Compound; System; Functional; Remark; Result
gaseous GeBr; name: bromogermylidyne radical; r2SCAN-D4//ωB97X-D3(BJ); not checked against measurements; "vertical ionization energy 7.49 eV; IP_ad 7.40 eV; electron affinity (vertical) 1.32 eV; electron affinity (adiabatic) 1.47 eV; VDE of the anion 1.61 eV"
amorphous phase of TiO2; one H2O molecule, at the bottleneck of one simulation cell, centered 1.88 Å from the nearest atom of the unperturbed glass, shortest guest–host contact H···O 1.32 Å; PBE0-D3(BJ) on r2SCAN+rVV10 geometries; "not checked against measurements; a learned potential made the glass; for the intact gas, which may also react with the glass; the gas reacts beyond the saddle; a lower path may be missing"; "permeation activation energy EP (maximum along the most favorable pathway through the glass, measured from the free gas) 1.33 eV; Ea for diffusion (highest transition state on the easiest route through the glass vs. the most stable site) 2.07 eV"
aqueous [Zr(C2O4)2(H2O)4]; "square antiprismatic, singlet, ligand bound by 4 carboxyl O; ligand, in any protonation state: oxalate"; ωB97M-V/SMD//B3LYP-D4 with no outer waters; -; "lowest Zr–O(carboxyl) Wiberg bond index 0.48; Zr–O(ligand carboxyl) Wiberg bond order (max.) 0.54; lowest Zr–O(H2O) WBI 0.34; WBI_max(Zr–OH₂) 0.35"
the aqueous reaction H2O + GeH2(OH)(GeH3) → H2 + GeH(OH)2(GeH3); undissociated molecules at 1 mol/L in pure water, no explicit solvent; r2SCAN-D4/SMD//B3LYP-D4; checked against only a few measurements; Gibbs free energy of reaction at 25 °C -26.6 kJ/mol
free-standing ZrO2 slab (parent phase: tetragonal P42/nmc, orientation: (112), cation layers: 8); hkl in the 3.6 × 3.6 × 5.2 Å cell setting, 2×1 surface supercell, pristine surfaces; r2SCAN on r2SCAN+rVV10 geometries; "not checked against measurements; it may have no barrier to the lower form; only metastable"; "surface energy σ (mean of both faces) 1.7 J/m^2; relative energy with the bulk monoclinic (P21/c) phase set to zero 557.7 meV per cation; absolute difference in E_vac between the top and bottom surfaces 0.00 eV"
H2S on hydroxylated monoclinic HfO2(001) with 7.6 bridging OH per nm²; non-dissociative adsorption, θ = 0.95 nm⁻²; HSE06-D3//r2SCAN+rVV10; not checked against measurements; energy of adsorption, negative when adsorption is favorable -0.69 eV
monoclinic (P21/c) Hf0.5Zr0.5O2; clamped to the polar phase's (111) plane at +3% biaxial strain, in its own lowest orientation, one quasi-random Hf16Zr16O64 cell; r²SCAN; not checked against measurements; calculated bandgap energy 4.5 eV
Ga single atom on freestanding graphene with a one-hexagon pore whose 6 edge atoms are singly passivated by H; -; HSE06+rVV10 on r2SCAN+rVV10 geometries; not checked against measurements; out-of-plane migration barrier through the layer from the landing site 1.88 eV
TiI adsorbed on N/Ti-terminated TiN(100); -; rev-vdW-DF2; -; "net QTAIM charge on the adsorbate 0.17 e; ΔΦ (after minus before adsorption) at one adsorbate per 1.07 nm² 0.56 eV; harmonic ν_max of the adsorbate 333 cm^-1"
InGaZnO4 (R3m) with Ti on 4% of the Ga sites (4.9×10²⁰ cm⁻³); crystal with Ga and Zn in separate layers, periodic array of neutral dopants, at the undoped r2SCAN lattice, no spin-orbit coupling; TASK on r2SCAN geometries; not checked against measurements; rms electron–defect scattering matrix element of the dopant multiplied by supercell volume Ω, for q = 0.50 Å⁻¹ at 0.80 eV from the conduction band edge 39 eV Å³
Sc(CH3C(CH2)CH3)Cp2 adsorbed on Al/Sc-terminated Al3Sc(111); -; optB88-vdW//rev-vdW-DF2; "the same calculation in rev-vdW-DF2 missed its lab check; some starts fell apart, so it may be short-lived"; energy of formation from Sc(s), CH4(g) and H2(g) 11.00 eV
4H-SiC; nitrogen-arsenic pair (N_i–As_Si), 4H polytype, charge +1, spin 1/2, on the quasi-cubic site of Si, about C1 symmetry, nucleus: As with 4 C at 1.84 to 1.92 Å, part of the defect, 1.84 Å from the atom with the most spin; DD-PBE0 on HSE06 geometries; the isotropic part lacks core polarization; "Fermi contact hyperfine constant of ⁷⁵As -69.3 MHz; ⁷⁵As dipolar hyperfine coupling A_dip (A∥ = A_iso + 2A_dip) -5.23 MHz"
isolated Ir adatom at an Ta-alloyed B-type step edge on Ir(111) (Ta in alternate edge sites); -; RPBE; "the same calculation in r2SCAN+rVV10 missed its lab check on barriers; the added element's arrangement is assumed"; "diffusion barrier for hops on the terrace above the step 0.459 eV; migration barrier along the step bottom, by hopping 0.996 eV; step-edge crossing barrier for a downward hop, referenced to the adatom at the upper edge 0.428 eV; Ehrlich–Schwoebel barrier for hopping (step-descent saddle energy minus terrace saddle energy) -0.674 eV; push-out barrier for step descent, from the upper edge 0.550 eV; saddle-point energy for step descent by exchange relative to the terrace-diffusion saddle point -0.552 eV"
single Mo adatom on a free-standing h-BN monolayer containing a divacancy; transition state for permeation through the layer; r2SCAN+rVV10; -; "vertical distance from the sheet midplane 0.11 Å; net atomic charge of Mo from Bader analysis 1.15 e; Hirshfeld spin population of Mo, N↑ − N↓ 2.77 μB; net spin magnetization 4 μB; shortest molybdenum–nitrogen distance 1.96 Å; shortest molybdenum–boron distance 2.08 Å"
orthorhombic antipolar ZrO2 (space group No. 61, Pbca) containing germanium on 6.25% of its cation sites; Zr30Ge2O64 SQS supercell, one configuration, matched to the polar phase's (111) plane at -2% biaxial strain, own lowest-energy orientation; r2SCAN+rVV10; -; "volume per cation site 32.79 Å³; mean of the two in-plane normal stresses (positive in tension) -5.3 GPa"
gaseous TeMe(NCO)⁻; doublet, anion of: (isocyanato)(methyl)tellurium; ωB97X-D3(BJ); -; "ZPE correction 1.316 eV; lowest harmonic wavenumber ν̃_min 31 cm^-1; highest harmonic frequency ω_max 3192 cm^-1"